Computed values

Within r2SCAN, yttrium rhenium boride (YRe4B4) in P42/nmc, tetragonal is found to have a CIE 1976 lightness of 80, a CIELAB red-green coordinate a* of -1, a CIELAB yellow-blue coordinate b* of 5 and a C* of 5.

Within r2SCAN, the Mg-Ir-Pd-In compound MgIrPdIn in F-43m, cubic is found to have a CIE 1976 lightness of 80, a CIELAB red-green coordinate a* of -1, a CIELAB yellow-blue coordinate b* of 7 and a C* of 7.

barium gold tin arsenide (BaAuSn2As) in Cmcm, orthorhombic was studied in r²SCAN+rVV10, where its CIE 1976 lightness equals 77, its CIELAB red-green coordinate a* equals 2, its CIELAB yellow-blue coordinate b* equals -1 and its C* equals 2.

Within r2SCAN, the Mg-Pt-Ag compound Mg5PtAg4 in P4/mmm, tetragonal is found to have a CIE 1976 lightness of 88, a CIELAB red-green coordinate a* of 2, a CIELAB yellow-blue coordinate b* of -4 and a C* of 4.

the Lu-Zn compound LuZn3 in Pnma, orthorhombic was studied in r2SCAN, where its CIE 1976 lightness equals 80, its CIELAB red-green coordinate a* equals 2, its CIELAB yellow-blue coordinate b* equals 0.00 and its C* equals 2.

Within r2SCAN, HfAu4Al2 in R-3m is found to have a CIE 1976 lightness of 78, a CIELAB red-green coordinate a* of 3, a CIELAB yellow-blue coordinate b* of 5 and a C* of 6.

barium manganese carbide (BaMnC) in P4/nmm, tetragonal was studied in r²SCAN+rVV10, where its CIE 1976 lightness equals 69, its CIELAB red-green coordinate a* equals 2, its CIELAB yellow-blue coordinate b* equals 14 and its C* equals 14.

the La-Ag-Au compound La2AgAu in Pmn21, orthorhombic was studied in r2SCAN, where its CIE 1976 lightness equals 79, its CIELAB red-green coordinate a* equals 4, its CIELAB yellow-blue coordinate b* equals 10 and its C* equals 11.

Within r2SCAN, SrCaCuGe2Si in Fmmm, orthorhombic is found to have a CIE 1976 lightness of 72, a CIELAB red-green coordinate a* of -2, a CIELAB yellow-blue coordinate b* of -3 and a C* of 3.

the Sr-Ca-Ga compound SrCaGa4 in Immm, orthorhombic was studied in r2SCAN, where its CIE 1976 lightness equals 74, its CIELAB red-green coordinate a* equals 4, its CIELAB yellow-blue coordinate b* equals 17 and its C* equals 17.

Pd3Pt3In2 in Pmmm was studied in r2SCAN, where its CIE 1976 lightness equals 84, its CIELAB red-green coordinate a* equals 0.00, its CIELAB yellow-blue coordinate b* equals 3 and its C* equals 3.

tantalum chromium boride (Ta2Cr3B4) in P21/c, monoclinic was studied in r2SCAN, where its CIE 1976 lightness equals 76, its CIELAB red-green coordinate a* equals 1, its CIELAB yellow-blue coordinate b* equals 3 and its C* equals 3.

the Y-Mg-Zn compound Y2MgZn2 in P4/mbm, tetragonal was studied in r2SCAN, where its CIE 1976 lightness equals 79, its CIELAB red-green coordinate a* equals 2, its CIELAB yellow-blue coordinate b* equals -6 and its C* equals 6.

hafnium platinum arsenide (HfPt5As) in P4/mmm, tetragonal was studied in r2SCAN, where its CIE 1976 lightness equals 79, its CIELAB red-green coordinate a* equals 1, its CIELAB yellow-blue coordinate b* equals -5 and its C* equals 6.

the Sr-Ir-Au-Ga compound SrIrAuGa2 in P4/nmm, tetragonal was studied in r2SCAN, where its CIE 1976 lightness equals 84, its CIELAB red-green coordinate a* equals -1, its CIELAB yellow-blue coordinate b* equals 0.00 and its C* equals 1.

Within r2SCAN, the La-Pd-Al compound LaPdAl2 in Cmcm, orthorhombic is found to have a CIE 1976 lightness of 80, a CIELAB red-green coordinate a* of 0.00, a CIELAB yellow-blue coordinate b* of 5 and a C* of 5.

the Zn-Al compound Zn5Al in Amm2, orthorhombic was studied in r2SCAN, where its CIE 1976 lightness equals 93, its CIELAB red-green coordinate a* equals 0.00, its CIELAB yellow-blue coordinate b* equals -1 and its C* equals 2.

Within r2SCAN, nickel tin phosphide (NiSnP) in P21/c, monoclinic is found to have a CIE 1976 lightness of 81, a CIELAB red-green coordinate a* of 1, a CIELAB yellow-blue coordinate b* of 1 and a C* of 1.

Within r2SCAN, the Sc-Hf-Ir compound ScHf5Ir6 in Immm, orthorhombic is found to have a CIE 1976 lightness of 77, a CIELAB red-green coordinate a* of 2, a CIELAB yellow-blue coordinate b* of 6 and a C* of 6.

iridium iron silicide (Ir2FeSi) in P4/mmm, tetragonal was studied in r2SCAN, where its CIE 1976 lightness equals 77, its CIELAB red-green coordinate a* equals 0.00, its CIELAB yellow-blue coordinate b* equals 1 and its C* equals 1.

Within r2SCAN, magnesium germanide in P-62m, hexagonal is found to have a CIE 1976 lightness of 81, a CIELAB red-green coordinate a* of -1, a CIELAB yellow-blue coordinate b* of -4 and a C* of 4.

Ag2HgGeSe4 in I-42m, tetragonal was studied in r²SCAN+rVV10, where its CIE 1976 lightness equals 60, its CIELAB red-green coordinate a* equals -1, its CIELAB yellow-blue coordinate b* equals 6 and its C* equals 6.

Within r2SCAN, Y4SnC2Bi in P-6m2, hexagonal is found to have a CIE 1976 lightness of 77, a CIELAB red-green coordinate a* of 2, a CIELAB yellow-blue coordinate b* of 8 and a C* of 8.

the Ba-Sr-Al compound Ba3SrAl8 in R3m, rhombohedral was studied in r2SCAN, where its CIE 1976 lightness equals 81, its CIELAB red-green coordinate a* equals 2, its CIELAB yellow-blue coordinate b* equals 0.00 and its C* equals 2.